Calculated properties

Crystal	Method	Remark	Thermochemical reaction threshold ΔE(0 K) [eV]
gas-phase dissociative ionization e⁻ + HfF2(NMe2) → HfF2 + NMe2⁺ (rearranged) + 2 e⁻	CCSD(T)//ωB97X-D3(BJ)	not checked against measurements; the spin-orbit correction may lower a closed shell slightly too much	9.55